Computed values

DFT (r2SCAN) gives GaAlBSb3 (space group Cm) (P1 order with 57% unlike pairs) a ΔHf of 0.1 eV/atom.
hybrid DFT (HSE06) gives Ni4PtCoW6 (space group Amm2, #38) a V/N of 13 Å^3/atom.